TiCrIn5 (130) (Cmmm, orthorhombic), slab: large | RPBE | adsorption energy of atomic hydrogen at the GGA-RPBE level -0.36 eV
Li2MgHf2N4 (R-3m, rhombohedral), N-site vacancy | the study of a defect (r2SCAN, against HSE06's band edges) | defect formation enthalpy at mid-gap E_F under the growth conditions most favourable to the defect 0.23 eV
TlMg3In5Te12 (I-4, tetragonal) | hybrid DFT (HSE06) | calculated band gap 1.34 eV
TiGeF6 (100) (P1, triclinic) | DFT (r2SCAN) (remark: perhaps lowered by a distortion) | surface energy γ 0.30 J/m2